cyclo[CH(SiCl3)CHCHCHCH] adsorbed on Si-terminated PtSi(011) (axes b < a < c); detailed balance with unit sticking on optB88-vdW//rev-vdW-DF2 (remark: the same calculation in rev-vdW-DF2 missed its lab check on binding energies); log10 of the desorption rate constant in s⁻¹ (200 °C) -3.4; log10 of the desorption rate constant in s⁻¹ (300 °C) 0.5; log10 of the desorption rate constant in s⁻¹ (400 °C) 3.2